| crystal | symmetry | system | functional | remark | result | experimental value |
|---|---|---|---|---|---|---|
| Ti2WAl2 | C2/m | +2.4% biaxial strain in the (001) plane, other dimensions held | HSE06 | - | density of states N(E) averaged over approximately EF ± 0.2 eV 0.369 states/eV per atom; total energy per atom referenced to zero strain 19.61 meV/atom; mean biaxial stress (tension positive) 7.757 GPa | - |
| A15 Cr3Pt | Pm-3n | at 10 GPa | MN15-L | - | density of states N(E) averaged over approximately EF ± 0.2 eV 1.274 states/eV per atom | - |
| Cu2Se3 | Cmcm | +0.8% biaxial strain in the (010) plane | rev-vdW-DF2 | - | density of states N(E) averaged over approximately EF ± 0.2 eV 0.481 states/eV per atom; total energy per atom referenced to zero strain 0.272 meV/atom; mean biaxial stress (tension positive) 0.476 GPa | - |
| VMo2Si2C5 | P3m1 | - | MS2 | - | density of states N(E) averaged over approximately EF ± 0.2 eV 0.518 states/eV per atom | - |
| Ti3NiS6 | R-3 | +1.5% uniaxial strain along [1-100] | GFN1-xTB (tight binding) | doubtful: it relaxed to a cell whose proportions differ from the given one's by over 8% | density of states N(E) averaged over approximately EF ± 0.2 eV 2.116 states/eV per atom; total energy per atom referenced to zero strain 1.167 meV/atom; uniaxial stress (tension positive) 1.177 GPa | - |
| NbMo2Se4Te2 | P3m1 | - | TM | - | density of states N(E) averaged over approximately EF ± 0.2 eV 0.376 states/eV per atom; spin polarisation near the Fermi level -5.75 %; largest on-site spin moment 0.306 μB | - |
| BaAg2As2 | I4/mmm | at 1 GPa | TM | - | density of states N(E) averaged over approximately EF ± 0.2 eV 0.394 states/eV per atom | - |
| tantalum disulphide | R-3m | at 2 GPa | r2SCAN | - | density of states N(E) averaged over approximately EF ± 0.2 eV 0.488 states/eV per atom; mean carrier speed at the Fermi energy 5.450 10⁵ m/s | - |
| copper iron disulfide | I-4 | - | OFR2 | - | density of states N(E) averaged over approximately EF ± 0.2 eV 0.172 states/eV per atom; largest on-site spin moment 3.003 μB | CuFeS2 (I-42d): ordered moment 3.85 μB (for Fe) |
| HfNi2Ru4Zn | Amm2 | - | AM05 | - | density of states N(E) averaged over approximately EF ± 0.2 eV 0.939 states/eV per atom | - |
| BaIrRhO6 | P312 | - | PBEsol | doubtful: the average over energy may be far from the value at the Fermi level itself, and can even change the other way | density of states N(E) averaged over approximately EF ± 0.2 eV 0.685 states/eV per atom | - |
| NbMo2Se2Te4 | P3m1 | - | LDA | - | density of states N(E) averaged over approximately EF ± 0.2 eV 0.438 states/eV per atom | - |